Computed values

Compound & Symmetry & Case & Method & Remark & Result \\
\hline
Zr2MoSi2 & P4/mbm & - & PBEsol+DMFT & - & largest long-lived d-shell local moment in the paramagnetic state 0.038 μ_B; maximum instantaneous local moment of a d shell 1.745 μ_B; quasiparticle mass enhancement 1.062 \\
LaCoZn3 & Pm-3m, no. 221 & at 5 GPa & PBEsol+DMFT & - & largest long-lived d-shell local moment in the paramagnetic state 0.247 μ_B; maximum instantaneous local moment of a d shell 1.307 μ_B; quasiparticle mass enhancement 1.250 \\
Zr2CrMnCo2 & Cmcm, no. 63 & +1.5% biaxial strain in the (100) plane & PBEsol+DMFT & - & largest long-lived d-shell local moment in the paramagnetic state 1.177 μ_B; maximum instantaneous local moment of a d shell 2.328 μ_B; quasiparticle mass enhancement 1.728 \\
Co2Pt7 & P-31m & - & PBEsol+DMFT & - & largest long-lived d-shell local moment in the paramagnetic state 1.607 μ_B; maximum instantaneous local moment of a d shell 1.899 μ_B \\
MnNi2 & P2_1/m, no. 11 & -1.5% uniaxial strain along [100] & PBEsol+DMFT & - & largest long-lived d-shell local moment in the paramagnetic state 2.941 μ_B; maximum instantaneous local moment of a d shell 3.263 μ_B \\
Mn4FePtNi4 & P4mm, no. 99 & - & PBEsol+DMFT & - & largest long-lived d-shell local moment in the paramagnetic state 3.558 μ_B; maximum instantaneous local moment of a d shell 3.709 μ_B \\
Mn3Pt & P-4m2, no. 115 & +0.8% uniaxial strain along [100] & PBEsol+DMFT & - & largest long-lived d-shell local moment in the paramagnetic state 2.969 μ_B; maximum instantaneous local moment of a d shell 3.296 μ_B \\
SrNi3O4 & Pm-3n & on the lattice of CaNi3O4 & PBEsol+DMFT & - & largest long-lived d-shell local moment in the paramagnetic state 1.799 μ_B; maximum instantaneous local moment of a d shell 1.860 μ_B \\
PdPbI6 & R-3m, no. 166 & +0.75% biaxial strain in the (0001) plane & PBEsol+DMFT & - & largest long-lived d-shell local moment in the paramagnetic state 0.030 μ_B; maximum instantaneous local moment of a d shell 0.797 μ_B; quasiparticle mass enhancement 1.006 \\
Sc3Ti2N4 & R-3m, no. 166 & - & PBEsol+DMFT & - & largest long-lived d-shell local moment in the paramagnetic state 0.072 μ_B; maximum instantaneous local moment of a d shell 1.394 μ_B; quasiparticle mass enhancement 1.077 \\
Zr2Pd2InP & I-42d, no. 122 & - & PBEsol+DMFT & - & largest long-lived d-shell local moment in the paramagnetic state 0.019 μ_B; maximum instantaneous local moment of a d shell 0.837 μ_B \\
LaCoSi2 & Cmcm, no. 63 & - & PBEsol+DMFT & - & largest long-lived d-shell local moment in the paramagnetic state 0.321 μ_B; maximum instantaneous local moment of a d shell 1.405 μ_B; quasiparticle mass enhancement 1.501 \\
BaFe2As4O14 & C2/c & on the lattice of BaFe2P4O14 & PBEsol+DMFT & - & largest long-lived d-shell local moment in the paramagnetic state 4.713 μ_B; maximum instantaneous local moment of a d shell 4.740 μ_B \\
Co6Fe3Al2In & Immm, no. 71 & -2.25% uniaxial strain along [100] & PBEsol+DMFT & - & largest long-lived d-shell local moment in the paramagnetic state 2.540 μ_B; maximum instantaneous local moment of a d shell 2.752 μ_B \\
beta-dichromium nitride & P-31m, no. 162 & - & PBEsol+DMFT & - & largest long-lived d-shell local moment in the paramagnetic state 0.462 μ_B; maximum instantaneous local moment of a d shell 2.072 μ_B; quasiparticle mass enhancement 1.554 \\
PbNiBiF & P4/nmm, no. 129 & - & PBEsol+DMFT & - & largest long-lived d-shell local moment in the paramagnetic state 0.135 μ_B; maximum instantaneous local moment of a d shell 0.978 μ_B; quasiparticle mass enhancement 1.420 \\
VPt3 & Pm-3m, no. 221 & - & PBEsol+DMFT & - & largest long-lived d-shell local moment in the paramagnetic state 1.316 μ_B; maximum instantaneous local moment of a d shell 2.198 μ_B; quasiparticle mass enhancement 2.052 \\
MnAu4Mg3 & I4/mmm & - & PBEsol+DMFT & - & largest long-lived d-shell local moment in the paramagnetic state 3.691 μ_B; maximum instantaneous local moment of a d shell 3.784 μ_B \\
BaSrTiRuO6 & F-43m, no. 216 & - & PBEsol+DMFT & - & largest long-lived d-shell local moment in the paramagnetic state 1.559 μ_B; maximum instantaneous local moment of a d shell 1.992 μ_B \\
AgCo4 & I4/m & on the lattice of RhCo4 & PBEsol+DMFT & - & largest long-lived d-shell local moment in the paramagnetic state 0.896 μ_B; maximum instantaneous local moment of a d shell 1.630 μ_B; quasiparticle mass enhancement 2.523 \\
Au2Cu2O3 & I41/amd & on the lattice of Ag2Cu2O3 & PBEsol+DMFT & - & largest long-lived d-shell local moment in the paramagnetic state 0.849 μ_B; maximum instantaneous local moment of a d shell 0.946 μ_B \\
Ta2NiPt & Pmm2, no. 25 & at 2 GPa & PBEsol+DMFT & - & largest long-lived d-shell local moment in the paramagnetic state 0.093 μ_B; maximum instantaneous local moment of a d shell 1.059 μ_B; quasiparticle mass enhancement 1.111 \\
Zr3VCN3 & P4/mmm, no. 123 & - & PBEsol+DMFT & not the ground state & largest long-lived d-shell local moment in the paramagnetic state 2.084 μ_B; maximum instantaneous local moment of a d shell 2.514 μ_B \\
MnAl2Ge & Cmcm, no. 63 & -3% biaxial strain in the (010) plane & PBEsol+DMFT & - & largest long-lived d-shell local moment in the paramagnetic state 0.760 μ_B; maximum instantaneous local moment of a d shell 1.972 μ_B; quasiparticle mass enhancement 2.196 \\